Simulation summary

Compound & Symmetry & Method & Result \\
\hline
CsCuMn2I8 & P-3 & r2SCAN+U+rVV10 & mean atomic volume 37 A^3/atom \\
Hf3Ir2Zn & P4/mmm, No. 123 & r2SCAN & real part of the dielectric constant at a wavelength of 633 nm -3.6; ε_2 at 633 nm 20 \\
ordered Mg0.5Zn0.5 & Pnma, No. 62 & r2SCAN & ⟨V_Bader⟩(Mg) 7.0 Å^3; ⟨V_Bader⟩(Zn) 28.4 Å^3 \\
LaBi2O6 & P-31m, No. 162 & r2SCAN & volume-normalized absorption cross section of a small nanosphere in water (400–700 nm) 2.9 μm²/μm³; volume-normalized absorption cross section of a small nanosphere in water (700–1350 nm) 2.5 μm²/μm³ \\
Cd2FeSbO6 & R3 & r2SCAN+U & m*_DOS (electrons) 0.28 m_e; effective density of states in the conduction band at 300 K 3.8e+18 cm^-3; spacing of the two lowest conduction bands in the spin channel of the CBM 0.90 eV; m_h* 5.7 m_e; valence-band density-of-states effective mass 7.5 m_e; effective DOS N_v (T = 300 K) 5.1e+20 cm^-3 \\
HfZrPd2Cu2In2 & P-4m2, No. 115 & r2SCAN & magnitude of the Zr quadrupole coupling constant 0.695 MHz; frequency of the uppermost Zr NQR line 0.209 MHz; V_zz(Pd) 0.58 ×10²¹ V/m²; electric field gradient asymmetry η at the palladium nucleus 0.91; magnitude of the Pd quadrupole coupling constant 9.21 MHz; frequency of the uppermost Pd NQR line 2.47 MHz \\
Y8FeAg2 & C2/m, No. 12 & r2SCAN & ⟨V_Bader⟩(Y) 22.2 Å^3; ⟨V_Bader⟩(Fe) 42.5 Å^3; ⟨V_Bader⟩(Ag) 41.1 Å^3 \\
Cd2TcI8 & C2/m, No. 12 & r2SCAN+rVV10 & V_zz(Cd) 7.25 ×10²¹ V/m²; electric field gradient asymmetry η at the cadmium nucleus 0.64; V_zz(Tc) 1.31 ×10²¹ V/m²; electric field gradient asymmetry η at the technetium nucleus 0.60; magnitude of the Tc quadrupole coupling constant 4.09 MHz; frequency of the uppermost Tc NQR line 0.662 MHz \\
K2NaCo2F7 & C2, No. 5 & HSE06 & calculated E_g (direct) 5.10 eV \\
Y2Te3 & C2/m, No. 12 & r2SCAN shifted to the HSE06 gap with spin–orbit coupling & calculated blueshift of the absorption onset from the bandgap 1.09 eV; photon energy at which the direct absorption coefficient reaches 10 μm⁻¹ 2.20 eV; 589 nm absorption coefficient due to k-conserving transitions 4.6 per μm; theoretical maximum power conversion efficiency of a 0.5 μm thick solar cell from direct absorption 8.4 % \\
ScHf5Si4 & P4/m, No. 83 & r2SCAN & ΔH_f -0.8 eV atom⁻¹ \\
C17H11CoN3O4 & Pc, No. 7 & r2SCAN+rVV10 & calculated electronic band gap 1.7 eV \\
SrLaPt2Ga2 & P-3m1, No. 164 & r2SCAN & Ga 4s electron count per atom (filled states) 1.4; gallium 4s band centre (filled states only, Fermi level at zero) -6.53 eV; Ga 4p electron count per atom (filled states) 2.2; gallium 4p band centre (filled states only, Fermi level at zero) -2.58 eV \\
TaVW6 & Cmmm, No. 65 & r2SCAN & calculated electronic band gap 0.0 eV \\
KGa & Pnma, No. 62 & r2SCAN & DOS(E_F) 0.27 per eV per atom \\
AgAsSeS & Pm & r2SCAN & ΔH_f -0.1 eV atom⁻¹ \\